First-principles data

ordered Sr<sub>0.25</sub>Ca<sub>0.75</sub>Zn (P4/mmm, No. 123); r2SCAN meta-GGA; bulk modulus: 34 GPa
Ca<sub>3</sub>MgO (Pm-3m, No. 221); r2SCAN meta-GGA; bulk modulus: 44 GPa
La<sub>3</sub>Pd<sub>3</sub>Ga<sub>8</sub> (Immm, No. 71); r2SCAN meta-GGA; bulk modulus: 90 GPa
Y<sub>2</sub>Mg<sub>17</sub> (R-3m, No. 166); r2SCAN meta-GGA; bulk modulus: 41 GPa
Sc5PtZn4 (P4/mmm); r2SCAN meta-GGA; bulk modulus: 92 GPa
Ba2ZnSn (Fm-3m); r2SCAN meta-GGA; bulk modulus: 27 GPa
LuCu<sub>4</sub>Al<sub>8</sub> (I4/mmm, No. 139); r2SCAN meta-GGA; bulk modulus: 116 GPa
orthorhombic BaH<sub>2</sub>; r2SCAN meta-GGA; bulk modulus: 31 GPa
LaIrZn (Pnma, No. 62); r2SCAN meta-GGA; bulk modulus: 102 GPa
SmCoSi<sub>2</sub> (Cmcm, No. 63); r2SCAN meta-GGA; bulk modulus: 130 GPa
CaCuBN (P4/nmm); r2SCAN meta-GGA; bulk modulus: 120 GPa
AuIn<sub>7</sub> (Fm-3m, No. 225); r2SCAN meta-GGA; bulk modulus: 47 GPa